| Crystal | Symmetry | Case | Functional | Remark | Surface energy γ [J m⁻²] |
|---|---|---|---|---|---|
| orthorhombic Zr₅Pd₆Sn₆Sb₃(100) slab | P222₁, orthorhombic | - | DFT (PBEsol) | - | 0.16 |
| AlSi3C3N | P3m1 | (11-20) surface | DFT (r2SCAN) | - | 2.91 |
| Mn3Ga7 | C2/m | (22-1) surface | DFT (r2SCAN) | - | 0.83 |
| orthorhombic Cu₃PO₄(011) slab | Pmn2₁, orthorhombic | - | r²SCAN+U+rVV10 | - | 0.83 |
| CsBiTe2 | C2/c | (100) surface | r²SCAN+rVV10 | perhaps lowered by a distortion | 0.21 |
| tetragonal NiCu₄Ge(101) slab | P4/nmm, tetragonal | - | DFT (r2SCAN) | - | 1.65 |
| monoclinic AuRuTe₄(100) slab | P2/m, monoclinic | - | r²SCAN+rVV10 | - | 0.57 |
| orthorhombic HfO₂(111) slab | Pbcn, orthorhombic | - | DFT (r2SCAN) | - | 1.46 |